{"compound": "amorphous multicomponent oxide with In, Ga and Zn cations in a mole ratio of 2:1:3", "system": "In atom (bonded to 6 O; 3.21 Å from the defect) at an O vacancy holding two H (charge +2; as one H on metal and a hydroxyl; the missing O was bonded to 2 In and 2 Zn; nearest metals In at 2.1 Å, In at 2.2 Å, Zn at 2.6 Å, Zn at 3.1 Å and Zn at 3.2 Å)", "method": "r2SCAN", "remark": "not checked against measurements; a learned potential made the glass; without the cell's charged background, about 0.2 eV higher per unit of positive charge; with the core hole its sign may differ", "initial-state chemical shift of the In 1s binding energy from its mean in the defect-free film [eV]": 0.31, "ΔEB(In 1s, initial state) with respect to the same site in the defect-free cell [eV]": 0.23}
{"compound": "bare GaN(10-10)", "system": "F atom (bonded to 2 Ga of the surface) of reacted NF3 (split into N2 (with N from the slab, on Ga) and 3 × F (on Ga)), coverage 1.01 per nm²", "method": "r2SCAN ΔSCF on r2SCAN+rVV10 geometries", "remark": "not checked against measurements; other products may be lower", "F 1s binding energy shift relative to F bonded to N in gas-phase NF3 [eV]": -4.24, "initial-state term of ΔEB(F 1s) relative to F attached to N in NF3 gas [eV]": -1.95, "final-state contribution to the F 1s core-level shift relative to F bonded to N in gas-phase NF3 [eV]": -2.29}
{"compound": "amorphous InGaZnO4 with a surface OH density of 6.9 nm⁻²", "system": "reaction OH* + AcOH → OAc* + H2O (surface group's replacement), A_cell = 1.16 nm²", "method": "r2SCAN+rVV10", "remark": "one patch of a glass that a learned potential made", "TS bond length of the new H-O bond [angstrom]": 1.14, "TS bond length of the new Ga-O bond [angstrom]": 2.88, "TS bond length of the scissile O-H bond [angstrom]": 1.28, "TS bond length of the scissile Ga-O bond [angstrom]": 1.86}
{"compound": "4H-SiC", "space_group": "P6_3mc, #186", "system": "N-S pair (N_i–S_C), 4H polytype, charge 0, spin 1/2, on the hexagonal site of C, about C1 symmetry, nucleus: C with 4 Si at 1.84 to 1.90 Å, 1.88 Å from the atom with the most spin", "method": "DD-PBE0 on HSE06 geometries", "remark": "this charge is never the stable one", "¹³C isotropic hyperfine parameter a_iso [MHz]": 60.0, "anisotropic ¹³C HFC A_aniso (A∥ = A_iso + 2A_aniso) [MHz]": 2.83, "local spin population from Voronoi analysis [electrons]": 0.041}
{"compound": "amorphous GaZnO_x (Ga/Zn = 1/2)", "system": "48 Zn atoms, defect-free quenched configuration #4", "method": "r2SCAN", "remark": "not checked against measurements; a learned potential made the glass", "mean initial-state ΔEB(Zn 1s) for the 4 sites with Zn–O coordination number 3 (zero at the mean of all Zn sites) [eV]": 0.72, "mean initial-state ΔEB(Zn 1s) for the 36 sites with Zn–O coordination number 4 (zero at the mean of all Zn sites) [eV]": -0.03, "mean initial-state ΔEB(Zn 1s) for the 8 sites with Zn–O coordination number 5 (zero at the mean of all Zn sites) [eV]": -0.23}
{"compound": "the gas-phase protolysis TaCp(CO)4 + PH3 → Ta(PH2)(CO)4 + CpH", "method": "transition-state theory with Eckart tunneling on ωB97M-V//ωB97X-D3(BJ)", "remark": "this method missed its lab check on rates", "log10(k∞/cm³ molecule⁻¹ s⁻¹) at 100 °C": -45.1, "log10(k∞/cm³ molecule⁻¹ s⁻¹) at 200 °C": -38.5, "log10(k∞/cm³ molecule⁻¹ s⁻¹) at 300 °C": -34.1, "log10(k∞/cm³ molecule⁻¹ s⁻¹) at 400 °C": -30.9}
{"compound": "α-quartz SiO2(10-10) with 7.6 vicinal silanols per nm²", "system": "etch step (*O)2SiF2 + HF(g) + H2O(g) → (*O)SiF3 + *OH + H2O(g) (HF breaking the Si-O back bond, with H2O as the proton's relay; once the site has reacted with 1 HF), A_cell = 1.31 nm²", "method": "r2SCAN+rVV10", "remark": "not checked against measurements", "energy change on co-adsorbing the two unreacted molecules (negative means bound) [eV]": -1.32, "relative energy of the separated products (separated reactants = 0) [eV]": -0.37, "ΔE_rxn (separated reactants → separated products, best site found) [eV]": -0.63, "reaction energy before product desorption (relative to isolated reactants) [eV]": -0.46}
{"compound": "diamond (C)", "system": "Mg-Ge pair (Mg_C–Ge_C), lowest-energy structure taken separately for each charge", "method": "HSE06", "P_min (q = 0), lowest principal value of the elastic dipole tensor Pij (P > 0 for expansion) [eV]": 16.5, "intermediate principal elastic dipole component, charge 0 (sign convention: positive = expansive) [eV]": 67.8, "largest principal value of the elastic dipole tensor in charge state 0 (positive for lattice expansion) [eV]": 67.8}
{"compound": "aqueous-phase attack of the OH⁻ ion that cleaves the Si–N bond of Si(NH2)2(OH)-NHSiH3 (a cluster representing silicon nitride)", "system": "with 4 extra explicit water molecules and 1 M etchant, via an associative route", "method": "ωB97M-V/SMD//B3LYP-D4", "remark": "this method missed its lab check; ωB97M-V's Si-N barriers are far below those from measured etch rates", "electronic part (gas phase) of the Gibbs activation barrier at 25 °C [kJ mol⁻¹]": 43.8, "continuum solvation contribution to the Gibbs energy of activation at 25 °C [kJ mol⁻¹]": 14.0, "zero-point correction to the Gibbs free energy barrier at 25 °C [kJ mol⁻¹]": -6.5, "thermal enthalpy contribution to ΔG‡ at 25 °C [kJ mol⁻¹]": -2.3, "-TΔS term in the Gibbs free energy barrier at 25 °C [kJ mol⁻¹]": 6.5}
{"compound": "amorphous multicomponent oxide with In, Ga and Zn cations in a mole ratio of 2:1:1", "system": "13 non-hydroxyl O atoms (those within 4 Å of the defect) at interstitial H (charge +1; as a hydroxyl; nearest metals Zn at 2.5 Å, In at 2.5 Å, Ga at 2.7 Å, In at 2.7 Å and In at 2.9 Å)", "method": "r2SCAN", "remark": "not checked against measurements; a learned potential made the glass; includes a lasting rearrangement of the glass; without the cell's charged background, about 0.2 eV higher per unit of positive charge", "mean O 1s ΔBE (initial state, same atoms, defective minus defect-free) [eV]": 0.07}
{"compound": "an O vacancy with added N near the interface of amorphous Al2O3 on bixbyite In2O3(001)", "system": "4.7 Å into the bixbyite In2O3 from interface 1", "method": "TASK", "remark": "one site in one model; a metastable level in HSE06; the defect moves or rebonds away from this site; includes a wider rearrangement of the stack; the same calculation in HSE06 missed its lab check", "ε(+4/+3) − E_VBM of bixbyite In2O3 [eV]": 0.12}
{"compound": "reaction RuCp2* → Ru(Cp)* + (Cp)* on Al-terminated RuAl(100) precovered with 22.3 Ru per nm²", "system": "slab cell with a surface area of 1.61 nm²", "method": "r2SCAN+rVV10//rev-vdW-DF2", "remark": "the same calculation in rev-vdW-DF2 missed its lab check on clean surfaces' barriers; may include the slab's own magnetism; an adsorbate's ring lies on the surface, and has nearly left its metal; it may split as it lands; the program warned about an electronic state; the search may have missed a lower arrangement of the layer", "Ea from the adsorbed reactant [eV]": 0.11}
{"compound": "the gas-phase ion-pair formation e⁻ + Co(C2Me2)(CO)2(NO) → Co(CO)2(NO)⁻ + MeC≡CMe⁺ + e⁻", "system": "C2Me2: 2-butyne", "method": "PBE0-D3(BJ)//ωB97X-D3(BJ)", "remark": "not checked against measurements", "Eth (thermochemical, 0 K) [eV]": 8.29}
{"compound": "a free-standing (110) film of 6 cation layers cut from rutile (P42/mnm) TiO2", "system": "2×1 cell, bare, doped with 1 Sr for Ti and 1 O vacancy per 38 Å² cell, dopants in the outermost cation layer", "method": "PBEsol on r2SCAN+rVV10 geometries", "remark": "not checked against measurements", "solution energy (taking up rock-salt SrO and giving off rutile TiO2) [eV per Sr]": -0.522, "Δ(E_vac,near − E_vac,far) on doping (faces near to and far from the dopants) [eV]": -1.08}
{"compound": "rutile (TiO2)", "system": "Mo on the Ti site, charge 0, spin 1, about C2h symmetry, nucleus: Ti with 6 O at 1.93 to 2.00 Å, 3.59 Å from the atom with the most spin, mean of 2 alike", "method": "HSE06", "remark": "hardly checked against measurements for such a metal", "⁴⁷Ti hyperfine matrix eigenvalue with the smallest absolute value [MHz]": -1.56, "principal titanium-47 hyperfine parameter of intermediate magnitude [MHz]": -1.64, "largest-magnitude principal value of the ⁴⁷Ti hyperfine tensor [MHz]": -2.51, "core-polarization contribution to the ⁴⁷Ti isotropic hyperfine coupling [MHz]": 0.52}
{"compound": "adsorbed Rh(C2H4)2(acac) on rhodium (111) carrying 5.1 C2H5/nm²", "system": "1.57 nm² cell, acac: acetylacetonate", "method": "rev-vdW-DF2", "d(Rh–C) in the adsorbate [angstrom]": 2.12, "length of the longest C-C bond within the adsorbed species [angstrom]": 1.51, "d(Rh–O) in the adsorbate [angstrom]": 2.05, "d(C–O) in the adsorbate [angstrom]": 1.28}
{"compound": "ordered Ga0.875Al0.125As", "space_group": "F-43m, #216", "system": "Be on the Ga site, atomically ordered alloy, substitution at the 4a Wyckoff site, 4 neighbouring As atoms, average site–As distance 2.46 Å", "method": "HSE06", "shortest Be–As bond length, q = -1 [angstrom]": 2.28, "off-centre displacement of the Be atom at charge -1 [angstrom]": 0.03}
{"compound": "rutile SnO2", "space_group": "P42/mnm", "system": "vanadium (V, which isn't a vacancy) on Sn's site, charge 0, spin 1/2, about D2h symmetry, nucleus: O with 1 V at 1.97 Å and 2 Sn at 2.08 Å, 1.97 Å from the atom with the most spin, mean of 4 alike", "method": "r2SCAN on HSE06 geometries", "¹⁷O quadrupole coupling constant [MHz]": 4.46, "local spin population from Voronoi analysis [electrons]": -0.002}
{"compound": "Al", "space_group": "Fm-3m", "system": "under a constant hydrostatic pressure of 8 GPa, in tension along [111], other stresses relaxed, stress and strain counted from the hydrostatic state", "method": "r2SCAN", "remark": "past the first instability in r2SCAN", "separation of the neighboring aluminum atoms pulled apart most under tensile loading to 17.5% strain [angstrom]": 3.059}
{"compound": "reaction Ni(EtCp)2* → Ni(EtCp)* + (EtCp)* on Al/Ni-terminated NiAl(110) precovered with 2.4 (EtCp) per nm²", "system": "slab cell with a surface area of 1.64 nm²", "method": "r2SCAN+rVV10//rev-vdW-DF2", "remark": "the same calculation in rev-vdW-DF2 missed its lab check on clean surfaces' barriers; the layer rearranges into a higher form than its reference, and a lower one may exist; the search may have missed a lower arrangement of the layer; DFT didn't follow the whole path; the saddle is mainly another motion than the bond's breaking; the clean surface's value is doubtful", "transition-state destabilisation relative to the clean surface, both energies referenced to the gas (positive = less stable) [eV]": 1.83}
{"compound": "NiSi2", "space_group": "Fm-3m", "system": "Ti on Ni's site", "method": "optB86b-vdW on r2SCAN geometries", "remark": "not checked against measurements", "Ti impurity formation energy, referenced to bulk Ti and bulk Ni [eV]": 1.74}
{"compound": "reaction cyclo[CH(SiCl)CHCHCHCH]* → cyclo[CH(Si)CHCHCHCH]* + Cl* on Si-terminated Mo5Si3(110)", "method": "rev-vdW-DF2", "remark": "this method missed its lab check", "Ea from the adsorbed reactant [eV]": 0.83}
{"compound": "HF2⁻-mediated breaking of the Si–H bond of SiH(NH2)2–H in water (cluster model for H-rich nitride or polysilazane)", "system": "with 3 extra explicit water molecules and 1 M etchant, via an associative route", "method": "B3LYP-D4/C-PCM", "remark": "this method missed its lab check; probably overstates the barrier, as another protonated group would leave first", "ΔG(lower → upper point) at T = 25 °C using the barrier-determining pair from ωB97M-V [kJ mol⁻¹]": 96.2}
{"compound": "TiC", "space_group": "Fm-3m", "system": "dissolved In, rich limits set by the pure elements or spontaneous vacancies, ignoring other compounds", "method": "optB86b-vdW on r2SCAN geometries", "remark": "the same calculation in r2SCAN missed its lab check", "equilibrium activation energy for diffusion by the C vacancy mechanism, relative to its most stable site (Ti-rich limit) [eV]": 2.98, "equilibrium activation energy for diffusion by the C vacancy mechanism, relative to its most stable site (C-rich limit) [eV]": 4.81}